According to DFT (r2SCAN), MnNpO6H2 [No. 2] has a V/N of 10.7 Å³/atom. According to DFT (r2SCAN), intermetallic La2Mg4NiRh [No. 38] has a V/N of 22.7 Å³/atom. According to r2SCAN+rVV10, KDySe2 (potassium dysprosium selenide) [No. 166] has a V/N of 28.4 Å³/atom. At the DFT (r2SCAN) level, intermetallic Ca6Mg5Zn [No. 65] shows a V/N of 30.1 Å³/atom. At the DFT (r2SCAN) level, Sr3Pt2Ge4 [C2/m] shows a V/N of 23.8 Å³/atom. At the DFT (r2SCAN) level, Ba9In4N (barium indium nitride) [No. 87] shows a V/N of 42.3 Å³/atom. At the DFT (r2SCAN) level, HgNb2O6 [C2/m] shows a V/N of 13.6 Å³/atom. At the DFT (r2SCAN) level, Nb2MoB2 [P4/mbm] shows a V/N of 12.2 Å³/atom. According to r2SCAN+rVV10, Na2AsBr5 [No. 5] has a V/N of 30.2 Å³/atom. At the DFT (r2SCAN) level, intermetallic BaMgIn11 [No. 12] shows a V/N of 27.6 Å³/atom. At the DFT (r2SCAN) level, intermetallic Hf3FePd12 [No. 123] shows a V/N of 15.4 Å³/atom. At the DFT (r2SCAN) level, HfTaN (hafnium tantalum nitride) [No. 156] shows a V/N of 14.3 Å³/atom.